Calculated properties

clean Mo(110) surface, reaction MoCp2H2 → MoH(C5H5)2* + H* (MoCp2H2 = bis(cyclopentadienyl)dihydridomolybdenum) at a full inhibitor layer of bis(dimethylamino)dimethylsilane (bound by SiMe2(NMe2)2 → SiC6H17N2* + ½ H2; 2.0 per nm²), 1.54 nm² surface unit cell; rev-vdW-DF2//r2SCAN+rVV10 (remark: not checked against measurements; other bonds change too; the inhibitors move aside, over an unknown barrier); reaction energy from the separated reactants to the adsorbed products: -1.17 eV